Calculated properties

compound & space group & system & functional & energy relative to the Pmm2 phase [meV per atom] \\
\hline
ordered PbZr0.5Ti0.5O3 & Pmm2, No. 25 & initial symmetry Pm & PBE & 0.00 \\